Calculated properties

According to HSE06, CaNiF6 [R-3, No. 148] ((11-20)-plane biaxial strain: +2.4%) has a lattice constant c of 14.32 Å, a density of 3.120 g/cm³, a mean distance to the nearest neighbour of 1.836 Å, a shortest distance from Ca to its first shell of neighbours of 2.291 Å, a longest distance from Ca to its first shell of neighbours of 2.312 Å and a strain normal to the (11-20) plane of -0.957 %.
At the HSE06 level, NaAgZnSnS4 [I-4] (+2% biaxial strain in the (100) plane) shows a lattice constant c of 12.99 Å, a density of 3.801 g/cm³, a mean distance to the nearest neighbour of 2.453 Å, a shortest distance from Zn to its first shell of neighbours of 2.377 Å, a longest distance from Zn to its first shell of neighbours of 2.378 Å and a strain normal to the (100) plane of -2.975 %.
At the PBEsol level, FePd2Co5 [I4/mmm, No. 139] (under an applied pressure of 1.5 GPa) (remark: doubtful) shows a lattice constant c of 14.01 Å.
At the r2SCAN level, HfWN2 [P-6, No. 174] ((10-10)-plane biaxial strain: -1.6%) shows a lattice constant c of 5.733 Å, a density of 14.37 g/cm³, a mean distance to the nearest neighbour of 2.079 Å, a shortest distance from Hf to its first shell of neighbours of 2.087 Å, a longest distance from Hf to its first shell of neighbours of 2.202 Å and a strain normal to the (10-10) plane of 1.212 %.
When unstrained CdAs2 (tetragonal, I4122) is measured, a = 7.954, c = 4.678 Å (300 K) and the density is 5.8 g/cm³. According to HSE06, CdAs2 [I4122] (+1.6% biaxial strain in the (100) plane) has a lattice constant c of 4.777 Å, a density of 5.642 g/cm³, a mean distance to the nearest neighbour of 2.535 Å, a shortest distance from As to its first shell of neighbours of 2.435 Å, a longest distance from As to its first shell of neighbours of 2.748 Å and a strain normal to the (100) plane of -2.034 %.
In the lab, unstrained TaC (NaCl type, Fm-3m) shows a density of 14.5 g/cm³ (X-ray density). At the r2SCAN level, tantalum monocarbide [P-62m, No. 189] ((10-10)-plane biaxial strain: -2%) shows a lattice constant c of 2.941 Å, a density of 13.31 g/cm³, a mean distance to the nearest neighbour of 2.148 Å, a shortest distance from C to its first shell of neighbours of 2.129 Å, a longest distance from C to its first shell of neighbours of 2.213 Å and a strain normal to the (10-10) plane of 3.039 %.
At the r2SCAN+D3(BJ) level, C4H6N6S3 [C2/c, No. 15] (remark: doubtful) shows a lattice constant c of 7.881 Å.
According to r2SCAN, ordered Hf0.25Zr0.75O2 [I-42m, No. 121] ((100)-plane biaxial strain: -0.75%) has a lattice constant c of 10.35 Å, a density of 7.244 g/cm³, a mean distance to the nearest neighbour of 2.065 Å, a shortest distance from O to its first shell of neighbours of 2.050 Å, a longest distance from O to its first shell of neighbours of 2.086 Å and a strain normal to the (100) plane of 0.304 %.